KCu3O2 [P2]
functional: DFT (r2SCAN)
avg. NN distance at the K site (2 neighbors): 2.664 Å

ZrW3B4 [Pmm2]
functional: optB88-vdW
mean density of states in a window of roughly ±0.2 eV centred on EF: 0.345 states/eV per atom

Na2AsF5 [I4mm]
functional: DFT (PBEsol)
directionally averaged hole effective mass (harmonic mean): 3.910 mₑ

Ti₂PdNi₃Al₂ [P-4m2], strained +1.5% in shear between [001] and [100]
functional: PET-OMat-S (machine-learned potential)
remark: without LO-TO splitting
highest phonon wavenumber at q = 0 (without LO–TO splitting): 329 cm-1